We ran scalar-relativistic PBE0 on the isolated neutral Sr–Ir diatomic system (pair energy minus the sum of the isolated-atom energies, lowest state found) (remark: not checked against measurements; lacks spin-orbit coupling, which matters here) and found that its E_int at R = 1.1 Å is 141.3 eV, its E_int at R = 1.2 Å is 87.17 eV, its E_int at R = 1.3 Å is 53.33 eV, its E_int at R = 1.4 Å is 31.92 eV, its E_int at R = 1.5 Å is 18.36 eV and its E_int at R = 1.6 Å is 9.865 eV.
We ran r²SCAN molecular dynamics on one impact of a neutral 5 eV Cl atom on pristine (-111) facet of m-HfO₂ (incident along the normal, aimed at a point 0.1 Å from the highest Hf atom, on a line that passes 1.69 Å from O at the top and 0.10 Å from Hf 0.9 Å below the top, slab at 0 K) (remark: one trajectory, not a mean) and found that its kinetic energy of the retained atoms at the end of the 184 fs run is 1.54 eV, its potential-energy increase ΔEp in the final frame, at 184 fs is 2.07 eV and its time-integrated power lost through damping to the surrounding solid at the end of the 184 fs trajectory is 0.15 eV.
We ran r2SCAN meta-GGA on a freestanding (101) thin film (t = 0.75 nm) of CuAl₂ (copper dialuminide) in I4/mcm (12 atomic planes, both sides ending in Al 0.34 Å above the adjacent Cu plane as cut, ordered H overlayer adsorbed on the upper side at 4.3 atoms nm⁻², current in the [1-1-1] direction at 300 K) (remark: not checked against measurements) and found that its ballistic Landauer conductance per width is 4.73 G₀/nm, its area-specific ballistic conductance G_bal/A is 0.490 ×10¹⁵ S/m², its ballistic conductance per unit area relative to bulk is 0.513, its ratio of electrical conductivity to that of the bulk for a common constant relaxation time is 0.274 and its ballistic conductance normalised by that of the bare film for the same transport direction is 0.760.
We ran r²SCAN ΔSCF on r²SCAN+rVV10 geometries on a C atom (in C6H19HfInN3O2; bonded to 3 H and N; 4.9 Å above the adsorbate-free surface's top heavy atom; one of 5 alike) of the adsorbed product of the step In-O-H* + Hf(NMe2)4 → In-O-Hf(NMe2)3* + HNMe2 (earlier: InMe3 binds at O-H and loses Me as CH4, then H2O replaces the grafted group's Me with OH, releasing CH4 (twice)) on α-cristobalite SiO₂(101) surface with 4.9 single silanol groups per nm² (coverage 0.61 × 10¹⁴ cm⁻²) (remark: its lab check passed, but had no case like this; the product may have lower forms) and found that its C 1s core-level binding energy (CLBE, from the surface's pre-adsorption vacuum level, aligned to one measured peak) is 291.83 eV.